{"compound": "gas-phase reaction H2O + cyclo[OSiH2OSiH2OSiH2] → HOSiH2OSiH2OSiH2OH", "system": "second reactant: a molecular model of a siloxane ring of three Si; surface modeled: silica", "method": "transition-state theory with Eckart tunneling on ωB97M-V//ωB97X-D3(BJ)", "remark": "not checked against measurements", "log10 of the fraction of collisions leading to reaction at 100 °C (high-pressure limit)": -18.4, "log10 of the fraction of collisions leading to reaction at 200 °C (high-pressure limit)": -15.3, "log10 of the fraction of collisions leading to reaction at 300 °C (high-pressure limit)": -13.3, "log10 of the fraction of collisions leading to reaction at 400 °C (high-pressure limit)": -11.8}
{"compound": "amorphous HfO2 bearing 6.7 fluorine atoms per square nanometer", "system": "reaction F* + BuSH → SBu* + HF (BuSH = butanethiol), 1.19 nm² slab cell, gas phase at 10 Pa", "method": "transition-state theory on r2SCAN+rVV10", "remark": "this method missed its lab check on sticking probabilities; one patch of a glass that a learned potential made; the slab has a lower form", "log10 of the reactive uptake coefficient at 250 °C": -8.6}